Computed values

DFT-PBEsol run on F on a 3-fold site neighboring Y in a 5 nm HfO2 film over a 1 nm SiO2 interfacial layer with a +0.2 V dipole layer finished: equivalent oxide thickness = 2.13 nm